Simulation summary

At the GGA-PBEsol level, a (110) film of Zr2PdZn (about 10 Å thick, with Co for the outermost Pd) shows a work function of 4.1 eV.